Simulation summary

crystal	space group	method	total magnetic moment per atom [Bohr magnetons per atom]
rubidium cerium telluride (RbCeTe2)	R-3m, no. 166	r²SCAN+rVV10	0.00
chalcopyrite-type zinc tin phosphide	-	r²SCAN+rVV10	0.00
Na4Ge2Te5	P-1, no. 2	DFT (r2SCAN)	0.00
La5SiTe4	I4/m, no. 87	r²SCAN+rVV10	0.00